DFT results

r2SCAN predicts that V5Si3 (No. 193) (remark: the magnetic order is undecided) has a largest atomic moment of 0.73 μB, a magnetisation of 0.21 T and a size of the spin polarisation at Fermi level of 3 %.
r2SCAN gives PrCo2Ga6 (P4/mmm) (remark: 4f moments left out) a largest atomic moment of 1.12 μB, a magnetisation of 0.13 T, a size of the spin polarisation at Fermi level of 5 % and a lead of parallel spins over the best other order of 11.8 meV per magnetic atom.
r2SCAN gives Co4SiP (No. 31) (remark: the magnetic order is undecided) a largest atomic moment of 1.37 μB, a magnetisation of 0.54 T, a size of the spin polarisation at Fermi level of 7 % and a lead of parallel spins over the best other order of 3 meV per magnetic atom.
r2SCAN predicts that PtRh3Ba2 (No. 166) (remark: the magnetic order is undecided) has a largest atomic moment of 0.23 μB, a magnetisation of 0.06 T, a size of the spin polarisation at Fermi level of 36 % and a lead of parallel spins over the best other order of 1.2 meV per magnetic atom.
r2SCAN gives Fe4SrKAs4 (No. 123) a largest atomic moment of 2.90 μB, a magnetisation of 0.00 T, a size of the spin polarisation at Fermi level of 0.0 % and a lead of parallel spins over the best other order of -239 meV per magnetic atom.
r2SCAN predicts that Pt2EuLiP2 (No. 164) has a largest atomic moment of 6.69 μB, a magnetisation of 0.00 T, a size of the spin polarisation at Fermi level of 0.0 % and a lead of parallel spins over the best other order of -16 meV per magnetic atom.
r2SCAN predicts that B2 AlCo (No. 221) has a largest atomic moment of 0.59 μB, a magnetisation of 0.00 T, a size of the spin polarisation at Fermi level of 0.0 % and a lead of parallel spins over the best other order of -21 meV per magnetic atom.
r2SCAN+rVV10 predicts that InBa3N (No. 221) has a largest atomic moment of 0.64 μB, a magnetisation of 0.00 T, a size of the spin polarisation at Fermi level of 0.0 % and a lead of parallel spins over the best other order of -16 meV per magnetic atom.
r2SCAN predicts that SrPuN2 (R-3m) has a largest atomic moment of 3.78 μB, a magnetisation of 0.71 T and a lead of parallel spins over the best other order of 5 meV per magnetic atom.
r2SCAN+U gives CrFeK4O8 (No. 31) (remark: the magnetic order is undecided) a largest atomic moment of 1.43 μB, a magnetisation of 0.10 T and a lead of parallel spins over the best other order of 0.0 meV per magnetic atom.
r2SCAN predicts that PbNi2Y5 (No. 63) (remark: the magnetic order is undecided) has a largest atomic moment of 0.06 μB, a magnetisation of 0.03 T, a size of the spin polarisation at Fermi level of 21 % and a lead of parallel spins over the best other order of 1 meV per magnetic atom.
r2SCAN gives Mo2VS4 (No. 12) a largest atomic moment of 2.12 μB, a magnetisation of 0.00 T and a lead of parallel spins over the best other order of -177 meV per magnetic atom.